formula  case  method  newly formed Hf-Si bond length in the product [Å]
β-Si3N4(0001) with 6.0 Si-H and 6.0 NH per nm²  reaction Si-H* + HfCp(NMe2)3 → Si-Hf(C5H5)(NMe2)2* + HNMe2 (HfCp(NMe2)3 = (cyclopentadienyl)tris(dimethylamido)hafnium), 1.50 nm² cell  r²SCAN+rVV10  2.83